orthorhombic Sb2Se3 (Pnma), P on Se's site, on the 4c site with 3 Sb neighbours at a mean 2.87 Å | DD-RSH-CAM | nearest-neighbour P–Se distance, charge state +1: 2.31 Å | phosphorus displacement from the lattice site in the +1 charge state: 0.71 Å | nearest-neighbour P–Sb distance, charge state -1: 2.57 Å | phosphorus displacement from the lattice site in the -1 charge state: 0.09 Å